We ran RPBE//r2SCAN+rVV10 on the reaction Al* + F* + Hdmae(g) → Al(dmae)* + HF(g) (dmae = 2-dimethylaminoethoxide) at the added Al atom (originally bonded to 5 F) on α-AlF3(01-12) with one extra AlF3 formula unit (1.92 nm² surface cell) (remark: not checked against measurements) and found that its reaction energy of the ligand's uptake is 0.10 eV.